a-HfO$_{2}$ with an OH site density of 6.7 sites/nm², reaction HfCl4 → HfCl3* + Cl* at a full inhibitor layer of phenylphosphonic acid (bound by PhPO3H2 + OH* → PC6H5O3* + H* + H2O; 3.3 per nm²), less one molecule per cell,, 1.19 nm² cell / r2SCAN+rVV10 (remark: one patch of a glass that a learned potential made) / partial charge of the reacting O atom at the transition state from Bader analysis -1.30 e / partial charge of the reacting Cl atom at the transition state from Bader analysis -0.66 e